Calculated properties

| compound | space group | functional | result |
|---|---|---|---|
| BaRhPtIn2 | No. 129 | r2SCAN | Ba-5d N(EF) per eV per Ba atom 0.39; Rh-4d N(EF) per eV per Rh atom 0.29; Pt-5d N(EF) per eV per Pt atom 0.25; In-5s N(EF) per eV per In atom 0.073; In-5p N(EF) per eV per In atom 0.48 |
| MgAg8In2 | C2/m | r2SCAN | Ag-4d N(EF) per eV per Ag atom 0.038; In-5s N(EF) per eV per In atom 0.088; In-5p N(EF) per eV per In atom 0.48 |
| Nb6Cr5Fe | Immm | r2SCAN | Nb-4d N(EF) per eV per Nb atom 0.45; Cr-3d N(EF) per eV per Cr atom 0.87; Fe-3d N(EF) per eV per Fe atom 0.42 |
| Pd6GaAl | No. 65 | r2SCAN | Pd-4d N(EF) per eV per Pd atom 0.35; Ga-4s N(EF) per eV per Ga atom 0.13; Ga-4p N(EF) per eV per Ga atom 0.16; Al-3p N(EF) per eV per Al atom 0.16 |
| HfZrCoCu | No. 38 | r2SCAN | Hf-5d N(EF) per eV per Hf atom 0.65; Zr-4d N(EF) per eV per Zr atom 0.87; Co-3d N(EF) per eV per Co atom 0.33; Cu-3d N(EF) per eV per Cu atom 0.099 |
| CaZnAl | No. 44 | r2SCAN | Ca-3d N(EF) per eV per Ca atom 0.42; Zn-3d N(EF) per eV per Zn atom 0.007; Al-3p N(EF) per eV per Al atom 0.33 |
| Ce3Y2ThS6 | C2/m | r2SCAN | Ce-5d N(EF) per eV per Ce atom 0.72; Ce-4f N(EF) per eV per Ce atom 0.92; Y-4d N(EF) per eV per Y atom 0.65; Th-6d N(EF) per eV per Th atom 0.71; Th-5f N(EF) per eV per Th atom 0.52; S-3p N(EF) per eV per S atom 0.053 |
| NiCu5Al2 | Pbam | r2SCAN | Ni-3d N(EF) per eV per Ni atom 0.65; Cu-3d N(EF) per eV per Cu atom 0.11; Al-3p N(EF) per eV per Al atom 0.52 |
| Cm2PN4 | No. 62 | r2SCAN | Fermi-level density of states projected onto Cm 6d orbitals (eV⁻¹ per Cm atom) 0.094; Fermi-level density of states projected onto Cm 5f orbitals (eV⁻¹ per Cm atom) 0.21; P-3p N(EF) per eV per P atom 0.011; N-2p N(EF) per eV per N atom 0.38 |
| ReBe22 | No. 227 | r2SCAN | Re-5d N(EF) per eV per Re atom 0.44 |
| HfNb2Ga4 | No. 139 | r2SCAN | Hf-5d N(EF) per eV per Hf atom 0.40; Nb-4d N(EF) per eV per Nb atom 0.42; Ga-4s N(EF) per eV per Ga atom 0.014; Ga-4p N(EF) per eV per Ga atom 0.059 |
| Cu11Ga9 | No. 12 | r2SCAN | Cu-3d N(EF) per eV per Cu atom 0.083; Ga-4s N(EF) per eV per Ga atom 0.076; Ga-4p N(EF) per eV per Ga atom 0.28 |
| SrGa2H2 | No. 164 | r2SCAN | Sr-4d N(EF) per eV per Sr atom 0.070; Ga-4s N(EF) per eV per Ga atom 0.001; Ga-4p N(EF) per eV per Ga atom 0.044; H-1s N(EF) per eV per H atom 0.002 |
| La6SbSe5 | No. 12 | r2SCAN+rVV10 | La-5d N(EF) per eV per La atom 0.75; La-4f N(EF) per eV per La atom 0.18; Sb-5s N(EF) per eV per Sb atom 0.002; Sb-5p N(EF) per eV per Sb atom 0.12; Se-4p N(EF) per eV per Se atom 0.057 |
| CaNiSi2 | No. 166 | r2SCAN | Ca-3d N(EF) per eV per Ca atom 0.28; Ni-3d N(EF) per eV per Ni atom 0.22; Si-3p N(EF) per eV per Si atom 0.24 |
| Mg2Mn12P7 | No. 174 | r2SCAN | Mn-3d N(EF) per eV per Mn atom 0.42; P-3p N(EF) per eV per P atom 0.094 |
| K3Ca4F12 | No. 204 | r2SCAN | Ca-3d N(EF) per eV per Ca atom 0.008; F-2p N(EF) per eV per F atom 1.37 |
| RhZr3S6 | No. 148 | r2SCAN | Rh-4d N(EF) per eV per Rh atom 0.78; Zr-4d N(EF) per eV per Zr atom 0.51; S-3p N(EF) per eV per S atom 0.094 |
| Ti6PtBi2 | No. 189 | r2SCAN | Ti-3d N(EF) per eV per Ti atom 0.85; Pt-5d N(EF) per eV per Pt atom 0.14; Bi-6s N(EF) per eV per Bi atom 0.004; Bi-6p N(EF) per eV per Bi atom 0.048 |
| Ba2Sr3Pd2 | No. 12 | r2SCAN | Ba-5d N(EF) per eV per Ba atom 0.76; Sr-4d N(EF) per eV per Sr atom 0.48; Pd-4d N(EF) per eV per Pd atom 0.049 |
| DyRu3B2 | No. 191 | r2SCAN | Dy-5d N(EF) per eV per Dy atom 0.15; Ru-4d N(EF) per eV per Ru atom 1.01; B-2p N(EF) per eV per B atom 0.13 |
| La2TiPd3As4 | No. 115 | r2SCAN | La-5d N(EF) per eV per La atom 0.42; La-4f N(EF) per eV per La atom 0.093; Ti-3d N(EF) per eV per Ti atom 1.40; Pd-4d N(EF) per eV per Pd atom 0.21; As-4s N(EF) per eV per As atom 0.037; As-4p N(EF) per eV per As atom 0.21 |
| Ba3Ag3In8 | C2/m | r2SCAN | Ba-5d N(EF) per eV per Ba atom 0.56; Ag-4d N(EF) per eV per Ag atom 0.062; In-5s N(EF) per eV per In atom 0.069; In-5p N(EF) per eV per In atom 0.49 |
| HfZrPdAu | No. 99 | r2SCAN | Hf-5d N(EF) per eV per Hf atom 0.63; Zr-4d N(EF) per eV per Zr atom 0.65; Pd-4d N(EF) per eV per Pd atom 0.10; Au-5d N(EF) per eV per Au atom 0.041 |
| SrHfAs2 | R3m | r2SCAN+rVV10 | Sr-4d N(EF) per eV per Sr atom 0.10; Hf-5d N(EF) per eV per Hf atom 0.16; As-4s N(EF) per eV per As atom 0.001; As-4p N(EF) per eV per As atom 0.12 |
| TiV2Mo2 | No. 63 | r2SCAN | Ti-3d N(EF) per eV per Ti atom 0.83; V-3d N(EF) per eV per V atom 1.07; Mo-4d N(EF) per eV per Mo atom 0.62 |
| Hf2BBi | No. 166 | r2SCAN | Hf-5d N(EF) per eV per Hf atom 0.67; B-2p N(EF) per eV per B atom 0.18; Bi-6s N(EF) per eV per Bi atom 0.028; Bi-6p N(EF) per eV per Bi atom 0.63 |
| Pd6AuZn3 | No. 11 | r2SCAN | Pd-4d N(EF) per eV per Pd atom 0.22; Au-5d N(EF) per eV per Au atom 0.15; Zn-3d N(EF) per eV per Zn atom 0.006 |
| Ba2SrNb5O15 | No. 127 | r2SCAN | Ba-5d N(EF) per eV per Ba atom 0.010; Sr-4d N(EF) per eV per Sr atom 0.011; Nb-4d N(EF) per eV per Nb atom 0.47; O-2p N(EF) per eV per O atom 0.016 |
| Sc3NiPd2Al3 | No. 189 | r2SCAN | Sc-3d N(EF) per eV per Sc atom 0.94; Ni-3d N(EF) per eV per Ni atom 0.45; Pd-4d N(EF) per eV per Pd atom 0.16; Al-3p N(EF) per eV per Al atom 0.58 |
| Sc4SbN2S | P-6m2 | r2SCAN | Sc-3d N(EF) per eV per Sc atom 0.84; Sb-5s N(EF) per eV per Sb atom 0.022; Sb-5p N(EF) per eV per Sb atom 0.54; N-2p N(EF) per eV per N atom 0.055; S-3p N(EF) per eV per S atom 0.055 |
| SrPtGe | No. 198 | r2SCAN | Sr-4d N(EF) per eV per Sr atom 0.16; Pt-5d N(EF) per eV per Pt atom 0.10; Ge-4s N(EF) per eV per Ge atom 0.014; Ge-4p N(EF) per eV per Ge atom 0.22 |